Simulation summary

We ran DFT-HSE06 on Ca2SrP2 (No. 164) and found that its computed smallest direct band-gap energy Eg,dir is 2.74 eV and its computed band gap with SOC is 2.32 eV.

We ran DFT-HSE06 on TlInAl2Cl8 (R-3) and found that its computed smallest direct band-gap energy Eg,dir is 5.20 eV, its computed band gap with SOC is 4.76 eV and its computed minimum direct band gap with spin-orbit coupling is 4.78 eV.